Simulation summary

Compound  Symmetry  System  Theory  Result
Cd3Zn2Se3Te2  P1  Mg atom occupying a Zn lattice site (MgZn) (next to 3 Se and 1 Te), 1 out of 6  DFT-HSE06  computed largest gap near EF 1.414 eV; computed highest occupied to lowest unoccupied eigenvalue gap 1.414 eV
MnAl  P4/mmm  Bi atom occupying a Mn lattice site (BiMn), x_Bi = 12.5%  EV93  density of states within about 0.4 eV of the Fermi energy 0.573 states/eV per atom; spin polarisation of the electronic states near the Fermi level -21.93 %; total spin moment per cell 16.93 μ_B; maximum site-projected spin moment 2.645 μ_B